Simulation summary

| formula | symmetry | system | method | remark | formation energy [eV/atom] |
|---|---|---|---|---|---|
| Fe9Ge | C2/m, monoclinic | FM | DFT-r2SCAN | doubtful: it includes the strain energy of another functional's geometry | -0.04 |
| Ir2PbGa2 | P63/mmc, hexagonal | - | DFT-r2SCAN | - | -0.17 |
| C6H6I2N2O | P-1 | - | rVV10 | - | -0.28 |
| CuZnS2 | P3m1, trigonal | - | DFT-PBEsol | - | -0.47 |
| Ba3Sr3Zn2CdIn3 | Imm2, orthorhombic | - | AM05 | doubtful: it includes the strain energy of another functional's geometry | -0.31 |
| In3AlNSb3 | P3m1, trigonal | - | LAK | doubtful: it includes the strain energy of another functional's geometry | 0.03 |
| Sc2Au4Cd3 | P-3m1, trigonal | - | DFT-PBEsol | - | -0.52 |
| AgPd2Zn | P4/mmm, tetragonal | Cmmm starting structure | DFT-PBEsol | - | -0.29 |
| Fe3Ni2 | I4/mmm, tetragonal | - | PET-OMat-S (machine-learned potential) | - | 0.01 |
| LaTlSe2 | R-3m | - | DFT-r2SCAN | - | -1.68 |
| Cs2Cu2CrTe4 | C2/m | - | DFT-r2SCAN | - | -0.64 |
| PbMg2O3 | Immm, orthorhombic | - | TM | doubtful: it includes the strain energy of another functional's geometry | -2.15 |
| CdTiTeO6 | P-31c, trigonal | - | SevenNet-l3i5 (machine-learned potential) | - | -1.72 |
| MgInAlSe4 | I-4, tetragonal | - | DFT-r2SCAN | - | -1.05 |
| Al4PAsSb2 | I-42m, tetragonal | - | DFT-r2SCAN | - | -0.42 |
| CaSnNb2O8 | I-4m2 | - | DFT-HSE06 | - | -2.42 |